Simulation summary

1. HgZnGeTe4 (space group I-4): r2SCAN+rVV10 density 6.46 g/cm³, cohesive energy 2.56 eV/atom
2. calcium dihydride (space group No. 225): r2SCAN density 1.76 g/cm³, energy above competing phases 27 meV/atom, cohesive energy 2.90 eV/atom; vs experimental value: CaH2 (Pnma): cohesive energy = 2.75 eV per atom; CaH2 (orthorhombic, Pnma): density = 1.9 g/cm³ (calculated from unit cell)